We ran r2SCAN on neutral antisite Zr on the Mg sublattice in Zr$_3$MgO in #221 (35-atom cell, from the pure elements) and found that its formation energy is -0.5 eV. We ran LDA on a neutral vacant Ta site in Ir$_2$TaMg in #123 (32-atom cell, from the pure elements) (remark: doubtful: it includes the strain energy of another functional's geometry) and found that its formation energy is 2.9 eV. We ran HSE06 on a neutral vacant O site (site 2 of 3) in CuB2SnO6 in P-1, no. 2 (30-atom cell, from the pure elements) (remark: doubtful: it includes the strain energy of another functional's geometry) and found that its formation energy is 6.2 eV. When neutral antisite Ni on the Si sublattice (9-fold site) in Ni$_6$HfSi$_4$ in #187 (33-atom cell, from the pure elements) is calculated with MACE-MPA-0 (machine-learned potential), the formation energy is 2.7 eV. When a neutral vacant In site (site 8 of 8) in In$_8$P$_3$Sb$_5$ in #160 (48-atom cell, from the pure elements) is calculated with HSE06 (remark: doubtful: it includes the strain energy of another functional's geometry), the formation energy is 3.3 eV. We ran r2SCAN on a neutral vacant Mo site (3-fold site) in Mo$_2$NbTaC$_3$ in #160 (28-atom cell, from the pure elements) and found that its formation energy is 1.9 eV. We ran mBEEF on a neutral vacant S site (site 3 of 3) in Sn$_4$S$_3$Se$_4$Te in #6 (24-atom cell, from the pure elements) (remark: doubtful: it includes the strain energy of another functional's geometry) and found that its formation energy is 1.4 eV. When a neutral vacant vanadium site in VNb$_4$Si$_3$ in #15 (32-atom cell, from the pure elements) is calculated with HSE06 (remark: doubtful: it includes the strain energy of another functional's geometry), the formation energy is 3.6 eV. We ran r2SCAN on a neutral vacant Al site in Sn$_2$Al$_3$CoZr$_3$ in #157 (27-atom cell, from the pure elements) and found that its formation energy is 2.0 eV. We ran MS-B86bl on a neutral vacant Ta site in barium iron tantalate in #225 (40-atom cell, from the pure elements) (remark: not the ground state; doubtful: it includes the strain energy of another functional's geometry) and found that its formation energy is 10.5 eV. When a neutral Kr interstitial defect in InLiFr$_2$Cl$_6$ in #225 (40-atom cell, from the pure elements) is calculated with r²SCAN+D4, the formation energy is 2.9 eV. We ran PBEsol on a neutral vacant N site (next to 3 Mo and 3 Nb) in MoNb$_3$N$_4$ in #187 (32-atom cell, from the pure elements) and found that its formation energy is 1.3 eV. We ran PBEsol on a neutral vacant W site (next to 4 Ga and 6 Si) in GaW$_2$Si$_3$ in #99 (24-atom cell, from the pure elements) and found that its formation energy is 3.0 eV. When the neutral Au self-interstitial in PbAuNaSe$_2$ in #2 (30-atom cell, from the pure elements) is calculated with PBEsol, the formation energy is 1.4 eV. We ran r²SCAN+SOC on a neutral vacant Mg site in SnPbMgS$_3$ in #156 (24-atom cell, from the pure elements) and found that its formation energy is 2.4 eV. We ran SevenNet-0 (machine-learned potential) on neutral antisite Ca on the Ta sublattice in TaLaCa$_2$N$_4$ in #31 (32-atom cell, from the pure elements) (remark: doubtful: it relaxed to a cell whose proportions differ from the given one's by over 8%) and found that its formation energy is 6.1 eV. When a neutral Al-on-As antisite (site 3 of 4) in In6AlP3As4 in Cm (42-atom cell, from the pure elements) is calculated with HSE06 (remark: doubtful: it includes the strain energy of another functional's geometry), the formation energy is 0.8 eV. We ran PBEsol on a neutral vacant B site in CuPd$_3$SrB in #191 (36-atom cell, from the pure elements) and found that its formation energy is 0.9 eV. When a neutral vacant S site (site 2 of 4) in Mo$_2$WS$_6$ in #8 (36-atom cell, from the pure elements) is calculated with r²SCAN+D3(BJ), the formation energy is 3.3 eV. We ran r2SCAN on a neutral O vacancy in SrRhCoO6 in P312 (27-atom cell, from the pure elements) and found that its formation energy is 1.4 eV. We ran PBEsol on a neutral Sb vacancy (site 1 of 3) in Ga2Al6As5Sb3 in Cm (48-atom cell, from the pure elements) (remark: doubtful: it relaxed to a cell whose proportions differ from the given one's by over 8%) and found that its formation energy is 2.7 eV. We ran HSE06 on a neutral vacant Y site (16-fold site) in Sn$_4$InNi$_2$Y$_4$ in #2 (33-atom cell, from the pure elements) (remark: doubtful: it includes the strain energy of another functional's geometry) and found that its formation energy is 3.5 eV. When a neutral Y vacancy in Y2AgAl8 in P4/mmm (33-atom cell, from the pure elements) is calculated with PET-OMat-S (machine-learned potential), the formation energy is 2.4 eV. We ran LDA on neutral antisite S on the Te sublattice (site 1 of 4) in Hg$_4$MgSTe$_4$ in #44 (50-atom cell, from the pure elements) (remark: doubtful: it includes the strain energy of another functional's geometry) and found that its formation energy is 0.2 eV. We ran optB88-vdW on neutral antisite Sn on the Pt sublattice (next to 6 Se) in Pt$_2$SnS$_2$Se$_4$ in #8 (36-atom cell, from the pure elements) (remark: doubtful: it includes the strain energy of another functional's geometry) and found that its formation energy is 0.4 eV. We ran PBEsol on neutral antisite Ga on the Al sublattice in AlGa$_2$Zr in #119 (36-atom cell, from the pure elements) and found that its formation energy is 0.0 eV. When a neutral vacant Cd site (site 2 of 2) in Zn$_2$HgCd$_2$S$_5$ in #8 (30-atom cell, from the pure elements) is calculated with PBEsol, the formation energy is 3.7 eV. When neutral antisite Sn on the Cd sublattice in SnCdPb$_2$S$_4$ in #25 (32-atom cell, from the pure elements) is calculated with r2SCAN, the formation energy is 0.6 eV. When a neutral Sc vacancy in LuScB2O6 in R-3 (40-atom cell, from the pure elements) is calculated with HSE06 (remark: doubtful: it includes the strain energy of another functional's geometry), the formation energy is 16.7 eV. We ran SCAN on the neutral Ag self-interstitial in AgRuF$_6$ in #148 (32-atom cell, from the pure elements) (remark: doubtful: it includes the strain energy of another functional's geometry) and found that its formation energy is 0.4 eV. We ran r²SCAN+SOC on a neutral Sb vacancy in Li2PdSb in F-43m (32-atom cell, from the pure elements) and found that its formation energy is 2.5 eV. We ran SevenNet-0 (machine-learned potential) on a neutral O vacancy (site 2 of 2) in SrCaTi2O6 in I-42m (40-atom cell, from the pure elements) and found that its formation energy is 5.0 eV.